Calculated properties

When Na₃SbSm₂Te₆ (No. 12) is calculated with r2SCAN+rVV10 shifted to the HSE06 gap, the refractive index at 589 nm normal to the ab plane is 3.23, the n_b(589 nm) is 3.83 and the refractive index n along [100] at λ = 589 nm is 3.87.
We ran r2SCAN+rVV10 on ruthenium-99 Mössbauer spectra of Cl₆RuV (No. 157) and found that its δ_IS (Ru, rel. to Ru metal) is -0.58 mm/s, its eQV_zz(Ru) is 0.90 mm/s, its V_zz at the Ru nucleus is 11.6 ×10²¹ V/m² and its (V_xx − V_yy)/V_zz at the Ru site is 0.43.
When Mg₄PdSn₃ (No. 123) is calculated with DFT (r2SCAN), the resistivity × MFP, worst axis is 19.4 ×10⁻¹⁶ Ω m².
When TiTcPtAl (F-43m) is calculated with DFT (r2SCAN), the volume per atom is 14 Å3/atom.